Computed values

With PET-OMat-S+D3(BJ) (machine-learned potential), we obtain for ordered AlSe$_{0.5}$S$_{0.5}$ (R3m) a heat of formation of -0.8 eV/atom.
Calculations on MnP-type nickel monosilicide (biaxial ε$_∥$ = -1%, (010) plane) with GGA-PBEsol yield a maximum first-shell bond length around nickel of 2.658 Å and an out-of-plane strain ε$_⊥$ for the (010) orientation of 1.189 %.
With GGA-PBEsol, we obtain for B1 In1 N1 Sb1 (R3m) (uniaxial [11$\bar{2}$0] strain of +1.5%, laterally clamped) a mean nearest-neighbor separation of 1.889 Å, a minimum first-shell coordination distance d$_{min}$ of N of 1.514 Å and a maximum first-shell bond length around nitrogen of 1.514 Å.
With r²SCAN, we obtain for SrTiO3 (P4mm) a lowest q = 0 optical phonon frequency ν$_{opt}$ (minus sign if imaginary) of -41.46 cm⁻¹.
With GGA-PBE, we obtain for ordered BaHf$_{0.5}$Zr$_{0.25}$Ti$_{0.25}$O$_3$ (I4mm) (under uniaxial strain of -1.5% in the [100] direction) a unit-cell parameter c of 8.390 Å, a mass per unit volume of 7.131 g/cm³, a mean nearest-neighbor separation of 2.209 Å, a minimum first-shell coordination distance d$_{min}$ of Ti of 1.910 Å, a maximum first-shell bond length around titanium of 2.163 Å and an average strain perpendicular to the loading direction of 0.403 %.
Calculations on C4 Ge2 Pb1 Si5 (R3) with r²SCAN yield an average electron effective mass of 0.55 m₀.
Calculations on wurtzite cadmium sulfide (under uniaxial strain of -2.4% in the [0001] direction) with Stillinger-Weber (force field) yield a strain energy E$_s$ of 5.040 meV per atom and a uniaxial stress (tension positive) of -2.706 GPa.
Calculations on Co1 Fe2 Mn1 Pt8 (Pmm2) with MACE-MPA-0 (machine-learned potential) yield a lowest q = 0 optical phonon frequency ν$_{opt}$ (minus sign if imaginary) of 64.56 cm⁻¹.